Computed values

crystal  symmetry  theory  remark  highest Γ-point phonon frequency [1/cm]
MnMgC2O6  R-3  r²SCAN  without LO-TO splitting  1441